Within GGA-PBEsol, Ti on Rh's site at the 1/2⟨110⟩ 60° dislocation in Rh [Fm-3m] (Burgers vector 1/2⟨110⟩, line along ⟨110⟩, glide plane (111), one defect per 8.0 Å of line) is found to have a nearest-neighbor distance of Ti in the bulk of 2.64 angstrom and a Löwdin charge of Ti in the bulk of 0.40 e. Within r2SCAN meta-GGA, Ti on Si's site at the C core of the Frank partial of vacancy type in silicon carbide [P63mc, hexagonal] (4H polytype, b = 1/4[0001], line direction ⟨11-20⟩, fault plane (0001), lowest-energy core found, one defect every 12.3 Å along the line) is found to have a nearest-neighbor distance of Ti in bulk, q = 0 of 2 angstrom, a net charge on the titanium atom from Löwdin population analysis, for the bulk defect with total charge 0 of 1.18 e and a relaxation volume in the bulk, charge state 0 of 5.3 Å3. Within GGA-PBEsol, Ti_Pt at the 60° 1/2⟨110⟩ dislocation in platinum [Fm-3m, cubic] (b = 1/2⟨110⟩, line direction ⟨110⟩, slip plane (111), defect spacing of 8.3 Å along the line) is found to have a nearest-neighbor distance of Ti in the bulk of 2.72 angstrom and a Löwdin charge of Ti in the bulk of 0.36 e. Ti_Al at the (110) APB in aluminum arsenide [F-43m, cubic] (after a lateral shift from the ideal structure, charge state +1) was studied in r2SCAN meta-GGA, where its d_min(Ti–X) at the site nearest the fault plane, X = any neighboring atom equals 2.458 angstrom and its shortest interatomic distance to Ti at a site far from the fault equals 2.47 angstrom.